Computed values

Zn6AuPd5 [Cmmm] | r²SCAN | imaginary dielectric function ε2 (interband only) at 0.5 eV: 31 | imaginary dielectric function ε2 (interband only) at 0.75 eV: 19 | imaginary dielectric function ε2 (interband only) at 1 eV: 15 | imaginary dielectric function ε2 (interband only) at 1.25 eV: 12 | imaginary dielectric function ε2 (interband only) at 1.5 eV: 9.8 | imaginary dielectric function ε2 (interband only) at 2 eV: 7.8
AgLa7 [Fm-3m] | r²SCAN | imaginary dielectric function ε2 (interband only) at 0.5 eV: 128 | imaginary dielectric function ε2 (interband only) at 0.75 eV: 93 | imaginary dielectric function ε2 (interband only) at 1 eV: 74 | imaginary dielectric function ε2 (interband only) at 1.25 eV: 48 | imaginary dielectric function ε2 (interband only) at 1.5 eV: 35 | imaginary dielectric function ε2 (interband only) at 2 eV: 20
Zn2CuRu [Fm-3m] | r²SCAN | imaginary dielectric function ε2 (interband only) at 0.5 eV: 33 | imaginary dielectric function ε2 (interband only) at 0.75 eV: 44 | imaginary dielectric function ε2 (interband only) at 1 eV: 35 | imaginary dielectric function ε2 (interband only) at 1.25 eV: 23 | imaginary dielectric function ε2 (interband only) at 1.5 eV: 17 | imaginary dielectric function ε2 (interband only) at 2 eV: 14
Ca4AgSn3 [P4/mmm] | r²SCAN | imaginary dielectric function ε2 (interband only) at 3 eV: 8.1 | imaginary dielectric function ε2 (interband only) at 5 eV: 4.7
AgZr4C3 [P63/mmc] | r²SCAN | imaginary dielectric function ε2 (interband only) at 3 eV: 13 | imaginary dielectric function ε2 (interband only) at 5 eV: 8.1
Al5PtRhSr [Imm2] | r²SCAN | imaginary dielectric function ε2 (interband only) at 0.5 eV: 58 | imaginary dielectric function ε2 (interband only) at 0.75 eV: 43 | imaginary dielectric function ε2 (interband only) at 1 eV: 34 | imaginary dielectric function ε2 (interband only) at 1.25 eV: 34 | imaginary dielectric function ε2 (interband only) at 1.5 eV: 21 | imaginary dielectric function ε2 (interband only) at 2 eV: 11
Sc4P3S [Cmmm] | r²SCAN | imaginary dielectric function ε2 (interband only) at 3 eV: 11 | imaginary dielectric function ε2 (interband only) at 5 eV: 8.8
Ag5Sr6 [Immm] | r²SCAN | imaginary dielectric function ε2 (interband only) at 0.5 eV: 69 | imaginary dielectric function ε2 (interband only) at 0.75 eV: 30 | imaginary dielectric function ε2 (interband only) at 1 eV: 16 | imaginary dielectric function ε2 (interband only) at 1.25 eV: 11 | imaginary dielectric function ε2 (interband only) at 1.5 eV: 7.4 | imaginary dielectric function ε2 (interband only) at 2 eV: 6.0